Calculated properties

r2SCAN meta-GGA gives diffusion of the Si self-interstitial along the coincidence interface of tetragonal WSi2(110) with N-terminated TiN(111) (matched at 4:9 surface cells, rotated by 0.2°, TiN strained by 1.2% and 0.4%) (remark: this method missed its lab check; an idealized interface) a migration barrier in the easiest direction minus the bulk's, plus the segregation energy of -5.09 eV.
GGA-PBEsol gives diffusion of the Si self-interstitial along the (103)[010] symmetric tilt grain boundary in C11b MoSi2 (remark: not checked against measurements) a migration barrier in the easiest direction minus the bulk's, plus the segregation energy of -0.14 eV.
r2SCAN meta-GGA gives diffusion of the Si self-interstitial along the coincidence interface of tetragonal MoSi2(110) with Si-terminated 3C-SiC(111) (matched at 4:9 surface cells, rotated by 0.1°, SiC strained by -2% and -2.3%) (remark: this method missed its lab check; an idealized interface) a migration barrier in the easiest direction minus the bulk's, plus the segregation energy of -2.20 eV.
GGA-PBEsol gives diffusion of the interstitial O along the Σ3 (112)[1-10] symmetric tilt grain boundary in CsCl-type IrAl (remark: not checked against measurements) a migration barrier in the easiest direction minus the bulk's, plus the segregation energy of -0.55 eV.